rhombohedral Al₂NP [R3̄m], S replacing P, 1 in every 7 substituted by PBE+D3(BJ) (remark: doubtful: it includes the strain energy of another functional's geometry) → substitution energy -0.83 eV
MgZnSiO4 [Imma], In substituting for Si, 1 in 8 by DFT-PBEsol (remark: doubtful) → substitution energy 4.62 eV